Relaxed structures from a DFT study of these cases:
- C on O's site with added F near the interface of amorphous Al2O3 on amorphous InGaZnO4
- C on O's site near the interface of amorphous Al2O3 on amorphous InGaZnO4

They can include metastable forms and reference structures, such as a clean host or a free molecule. Learned potentials proposed many of the starting structures, and made any amorphous part.

A periodic cell (Al52CFGa20In20O157Zn20, charge +5), relaxed in HSE06:
271
Lattice="11 0 0 0 11 0 0 0 25.6374" pbc="T T T"
O 0.242 9.875 0.234
Ga 8.272 3.621 0.318
O 7.566 9.413 0.274
In 2.563 3.893 0.498
Zn 6.869 0.182 0.561
Zn 3.502 0.532 0.621
O 5.656 7.187 0.683
O 9.007 5.199 1.017
Ga 5.689 5.285 0.999
In 10.937 6.076 1.008
In 9.417 8.992 1.006
In 3.528 7.429 1.124
O 1.369 7.671 1.132
O 5.903 3.103 1.213
O 3.853 5.308 1.355
Zn 10.921 2.879 1.645
O 0.385 0.943 1.732
O 3.086 2.147 1.675
O 9.009 2.582 1.707
O 3.303 9.902 1.685
Zn 1.448 9.606 1.784
O 0.894 4.498 2.149
O 5.893 0.149 2.365
O 9.728 7.422 2.46
Ga 5.795 1.981 2.598
O 8.924 10.351 2.612
O 6.437 5.513 2.759
Zn 8.524 5.648 2.853
Ga 10.45 0.24 3.103
O 4.251 7.73 3.113
Ga 2.874 1.988 3.461
O 0.518 9.702 3.522
In 4.185 9.873 3.529
Zn 8.768 2.719 3.603
Zn 4.983 4.596 3.792
Ga 10.829 7.938 3.838
O 4.638 2.607 3.916
Ga 1.443 4.924 3.871
O 1.241 6.783 3.884
O 7.077 1.832 4
In 6.077 7.233 4.037
In 7.409 10.711 3.977
O 1.648 3.03 4.275
O 9.282 4.438 4.262
O 2.939 0.439 4.503
O 10.1 1.365 4.511
O 3.269 5.131 4.513
Zn 3.072 7.109 4.61
O 5.939 9.357 4.582
O 7.907 6.947 4.92
Zn 1.547 10.026 5.184
O 3.101 8.915 5.35
O 6.213 4.351 5.376
Zn 0.119 2.981 5.513
Ga 5.964 2.532 5.553
O 10.547 8.161 5.631
O 0.885 4.881 5.838
O 8.352 10.231 5.841
In 8.209 5.034 5.897
O 5.019 6.843 5.887
In 2.8 3.993 6.24
Zn 0.173 6.513 6.43
In 9.759 0.634 6.543
Zn 3.069 1.022 6.518
In 8.626 8.179 6.535
In 4.851 8.761 6.54
O 7.228 1.705 6.59
O 4.37 2.499 6.613
O 0.6 10.584 6.768
O 1.645 2.401 7.025
O 9.845 2.706 6.995
O 4.864 10.8 7.037
Zn 5.587 5.491 7.197
O 9.373 6.253 7.277
O 6.822 8.697 7.6
In 6.994 10.853 7.554
O 7.284 4.605 7.771
O 3.884 4.618 7.931
O 1.361 7.485 7.892
Ga 0.453 9.219 7.969
In 7.953 2.657 8.4
O 8.74 0.528 8.465
O 9.748 8.818 8.467
Ga 4.383 2.756 8.576
In 0.224 2.885 8.579
O 4.146 8.843 8.709
Zn 8.503 5.599 8.948
Ga 4.489 10.698 8.873
O 3.357 1.102 8.958
O 6.005 2.051 9.001
Zn 1.026 5.944 9.107
O 5.51 6.347 9.174
Ga 2.579 8.148 9.285
O 9.384 3.885 9.488
O 1.495 9.595 9.498
In 6.205 8.213 9.601
O 0.14 1.173 9.663
Ga 4.059 5.411 9.665
O 1.353 4.164 9.778
O 6.08 10.383 9.77
Zn 1.856 0.448 10.086
Ga 9.655 8.031 10.125
O 2.716 6.582 10.195
O 8.011 7.143 10.215
O 4.096 3.658 10.288
In 9.527 0.332 10.544
O 10.845 6.689 10.478
Zn 6.232 1.314 10.742
O 8.091 1.773 10.775
Ga 2.476 3.344 11.151
O 9.73 9.425 11.329
In 9.18 3.307 11.524
O 2.101 1.646 11.625
O 5.362 8.495 11.806
F 3.11 9.901 11.836
In 0.843 5.655 11.938
Zn 7.599 6.494 12.099
O 5.243 1.138 12.336
O 10.946 3.773 12.342
O 2.63 4.678 12.411
O 5.412 6.38 12.384
C 4.781 7.487 12.394
O 8.07 4.727 12.466
Zn 5.12 10.289 12.64
O 10.155 0.891 12.695
Ga 0.946 1.284 13.01
O 3.66 7.589 12.982
Ga 9.864 9.101 13.145
O 8.291 7.963 13.207
Ga 2.248 9.181 13.311
Zn 4.243 4.909 13.401
O 0.591 8.263 13.429
Ga 5.902 2.08 13.741
O 7.734 2.236 13.821
O 5.806 3.91 13.924
O 0.155 5.747 13.851
O 1.591 10.802 13.914
Al 7.726 4.097 14.084
Al 10.986 4.02 14.214
O 6.287 10.143 14.226
O 0.935 2.519 14.317
Ga 7.163 8.566 14.488
O 9.463 9.942 14.714
In 9.265 1.111 14.77
O 9.361 3.755 14.913
Al 0.494 7.096 14.853
O 7.473 5.652 15.039
O 3.148 9.165 14.97
O 4.119 5.765 15.273
O 5.292 1.487 15.411
O 5.689 7.619 15.363
Al 3.722 7.549 15.511
O 2.021 6.811 15.595
Al 2.036 10.456 15.659
O 3.078 3.447 15.776
Al 5.829 5.702 15.797
Al 6.147 10.992 15.804
O 10.113 7.329 15.897
O 0.69 4.292 16.014
Al 1.397 2.533 16.064
Al 2.43 5.073 16.059
Al 8.539 6.494 16.246
O 7.993 8.355 16.231
O 7.814 0.322 16.267
O 2.292 1.039 16.284
Al 9.819 9.086 16.317
O 0.557 9.636 16.294
O 10.509 1.865 16.446
Al 4.564 2.799 16.436
Al 9.709 3.494 16.727
O 5.731 4.146 16.748
O 5.469 9.764 16.865
Al 6.382 8.198 17.066
O 8.891 5.078 17.24
O 8.01 2.787 17.31
O 6.746 6.396 17.369
O 3.942 7.683 17.369
O 2.733 10.164 17.592
Al 7.227 4.303 17.687
Al 7.873 1.136 17.836
O 2.493 5.25 17.819
O 4.291 1.988 17.95
O 1.53 2.594 18.024
Al 4.164 9.343 17.956
Al 1.013 9.602 18.015
Al 2.64 1.095 18.132
O 10.086 9.132 18.316
Al 2.699 6.871 18.416
O 10.314 3.49 18.497
O 1.337 7.973 18.536
Al 1.153 4.299 18.643
O 6.446 0.51 18.662
Al 10.889 1.777 18.654
O 0.879 0.189 18.785
O 9.325 0.807 18.759
O 0.114 5.736 18.843
O 6.709 8.468 18.779
Al 9.456 5.036 19.195
Al 7.2 6.754 19.23
O 8.947 6.853 19.246
Al 10.693 7.413 19.23
O 7.43 4.774 19.37
Al 5.102 1.517 19.492
Al 9.457 10.278 19.613
O 4.527 9.335 19.689
O 3.339 0.859 19.848
Al 6.356 9.962 19.856
O 3.429 6.728 19.993
O 1.867 4.231 20.338
O 0.467 1.88 20.415
O 5.923 6.384 20.405
O 5.968 2.806 20.462
O 7.993 10.153 20.504
Al 0.972 0.158 20.689
Al 6.119 4.612 20.845
Al 4.828 7.753 20.811
O 2.078 9.733 20.831
O 5.552 0.359 20.902
O 9.745 4.726 20.915
O 0.106 7.463 20.951
O 10.464 10.274 21.008
Al 3.74 10.482 20.965
Al 2.926 5.451 21.105
Al 1.278 2.975 21.466
O 6.186 8.797 21.477
O 4.353 4.559 21.687
Al 6.59 1.669 21.825
Al 0.029 5.773 21.794
Al 1.659 8.148 21.767
O 3.59 8.203 22.055
Al 7.593 9.614 22.146
O 8.258 2.328 22.224
O 1.778 6.257 22.166
O 7.183 4.83 22.324
Al 8.881 4.176 22.384
O 0.967 0.439 22.49
O 2.657 2.44 22.511
O 0.363 3.922 22.604
Al 10.602 10.2 22.832
O 3.836 10.922 22.757
Al 4.118 3.332 22.947
O 6.996 0.099 23.012
O 9.057 9.046 22.973
O 5.589 2.365 23.142
O 9.764 5.91 23.07
Al 2.422 0.827 23.289
O 0.771 8.837 23.259
Al 6.579 5.725 23.728
O 5.04 6.444 23.665
Al 9.26 7.428 23.738
Al 4.14 7.902 23.68
Al 5.337 10.823 23.703
Al 8.694 1.683 23.83
O 9.987 0.492 24.155
O 9.293 3.492 24.203
O 7.582 7.126 24.23
O 5.368 9.126 24.248
Al 0.081 3.869 24.308
O 4.046 3.42 24.719
O 2.839 8.056 24.826
O 2.092 0.505 24.945
Al 5.706 2.608 25.034
Al 1.048 8.38 24.989
O 6.649 4.549 25.113
O 5.18 0.772 25.221
O 7.506 1.903 25.163
O 1.037 5.07 25.155
O 10.282 7.622 25.183
Al 6.53 8.186 25.201
O 0.532 2.542 25.374
Al 0.393 0.715 25.487
